Simulation summary

rev-vdW-DF2//r2SCAN+rVV10 gives Al(NMe2)3 adsorbed on α-cristobalite SiO2(101) with 2.4 OSiMe3 and 2.4 OH per nm² (coverage 0.61 per nm², intact) (remark: not checked against measurements; distant slab atoms move, so it may depend on the cell's size; one of several forms of this termination; counts from the monomer, though the vapour can be largely dimers) an adsorption energy, defined as E(adsorbate/surface) − E(surface) − E(free adsorbate) of -0.79 eV.

r²SCAN gives an O atom (bonded to 1 Ga and 3 Zn; 3.43 Å from the defect) at interstitial H (charge -1; as H on metal; nearest metals Zn at 1.7 Å, Zn at 1.8 Å, In at 2.2 Å, Zn at 2.5 Å and In at 3.2 Å) in glassy InGaZnO₄ (remark: such values missed their lab check; a learned potential made the glass; usually not the lowest form at this charge) a nuclear quadrupole coupling constant C_Q of ¹⁷O of -2.29 MHz and a quadrupolar asymmetry parameter η_Q of 0.62.